First-principles data

According to r2SCAN meta-GGA, Tl4In3GaC6 [Pm] has a formation enthalpy of 1.2 eV atom⁻¹.

According to mBEEF, V₂FePt₆ [P-62m] (remark: not the ground state; doubtful: it includes the strain energy of another functional's geometry) has a formation enthalpy of -0.5 eV atom⁻¹.

According to HSE06+D3(BJ), HfNb₂Se₆ [C2/m] (remark: doubtful: it includes the strain energy of another functional's geometry) has a formation enthalpy of -1.1 eV atom⁻¹.

At the DFT (PBEsol) level, W₆CoNi₃Al₆ [P-6] shows a formation enthalpy of 0.0 eV atom⁻¹.

According to DFT (PBEsol), Li2SnO3 [Cmc21] has a formation enthalpy of -1.8 eV atom⁻¹.

At the DFT (PBEsol) level, Ag₅SF₄ [I4/m] shows a formation enthalpy of -0.8 eV atom⁻¹.

According to DFT (PBEsol), Hf4Cu4Ge2Si2BiSb3 [Fmm2] has a formation enthalpy of -0.3 eV atom⁻¹.

According to WC, Pt₅Al [P-62m] (remark: doubtful: it includes the strain energy of another functional's geometry) has a formation enthalpy of -0.4 eV atom⁻¹.